First-principles data

At the r2SCAN level, a Ga atom (bonded to 4 O and 1 H; to 4 O without the defect; 1.78 Å from the defect) at interstitial H (charge -1; as H on metal; nearest metals Zn at 1.7 Å, Ga at 1.8 Å, Ga at 3.0 Å, Zn at 3.3 Å and Ga at 3.3 Å) in melt-quenched amorphous InGaZnO4 (quench rate 3 K/ps) (remark: such values missed their lab check; a learned potential made the glass; usually not the lowest form at this charge; includes a lasting rearrangement of the glass; the sign means little, as η is near 1) shows a C_Q (e²qQ/h) of ⁷¹Ga of -13.2 MHz and an asymmetry η_Q of the quadrupole coupling tensor of 0.94.